First-principles data

According to r2SCAN+rVV10, tetragonal Ag2HgSiTe4 (I-42m) has a volume of 31.0 Å³ per atom. According to DFT (r2SCAN), triclinic Gd2GeO4(CO3) (P-1) has a volume of 12.3 Å³ per atom.